DFT results

With r²SCAN+rVV10, we obtain for FeIr₂Rh in I4/mmm an electronic density of states near the Fermi level (within about 0.2 eV) of 0.734 states/eV per atom, a ⟨v_F⟩ of 4.443 10⁵ m/s, a degree of spin polarisation around E_F of -11.24 % and a largest on-site spin moment of 3.196 μB.

Calculations on the (101) surface of HfMo2Ga2 in P4/mbm (10.6 Å film) with vdW-DF3-opt1 yield an electronic density of states near the Fermi level (within about 0.2 eV) of 0.596 states/eV per atom.

Calculations on Ta₄Nb₅Rh in P4/mmm with HSE06 yield an electronic density of states near the Fermi level (within about 0.2 eV) of 0.917 states/eV per atom.

With vdW-DF-cx, we obtain for CsVSe₂ in C2/c an electronic density of states near the Fermi level (within about 0.2 eV) of 0.982 states/eV per atom, a degree of spin polarisation around E_F of 61.44 % and a largest on-site spin moment of 1.808 μB.

With r²SCAN+rVV10, we obtain for Sc2ZrNiAu2Al3 in Amm2 an electronic density of states near the Fermi level (within about 0.2 eV) of 0.384 states/eV per atom.

Calculations on the (100) surface of LaAuGaAl2 in Imm2 (6.5 Å film) with r²SCAN+SOC (remark: doubtful) yield an electronic density of states near the Fermi level (within about 0.2 eV) of 0.448 states/eV per atom.

Calculations on the (001) surface of Sr3Au2Ge2 in C2/m (14.5 Å film) with r²SCAN yield an electronic density of states near the Fermi level (within about 0.2 eV) of 0.784 states/eV per atom.

With r²SCAN, we obtain for niobium gallium carbide MAX phase an electronic density of states near the Fermi level (within about 0.2 eV) of 0.420 states/eV per atom.

Calculations on the (100) surface of Fe3Ir8 in C2/m (12.2 Å film) with HSE06 yield an electronic density of states near the Fermi level (within about 0.2 eV) of 0.550 states/eV per atom, a degree of spin polarisation around E_F of 4.17 % and a largest on-site spin moment of 3.604 μB.

Calculations on the (0001) face of TaIr₃ in R-3m (11.1 Å film) with HSE12s yield an electronic density of states near the Fermi level (within about 0.2 eV) of 0.529 states/eV per atom.

Calculations on the (100) surface of CaCo2Sn2 in I4/mmm (8.3 Å film) with r²SCAN yield an electronic density of states near the Fermi level (within about 0.2 eV) of 0.527 states/eV per atom, a degree of spin polarisation around E_F of -33.68 % and a largest on-site spin moment of 1.872 μB.

With HSE06, we obtain for the (0001) face of CrSi2-type niobium digermanide (9.0 Å film) an electronic density of states near the Fermi level (within about 0.2 eV) of 0.636 states/eV per atom.

Calculations on the (110) surface of SrNiAl2 in Cmcm (7.7 Å film) with HSE06 yield an electronic density of states near the Fermi level (within about 0.2 eV) of 0.389 states/eV per atom.

With PBEsol, we obtain for the (10-10) surface of MgSn5 in P-62m (9.8 Å film) an electronic density of states near the Fermi level (within about 0.2 eV) of 0.499 states/eV per atom.

With rev-vdW-DF2, we obtain for PdAgSn₄ in P4/mmm an electronic density of states near the Fermi level (within about 0.2 eV) of 0.406 states/eV per atom.

Calculations on La₃GeS₂ in Immm with r²SCAN+SOC yield an electronic density of states near the Fermi level (within about 0.2 eV) of 0.326 states/eV per atom.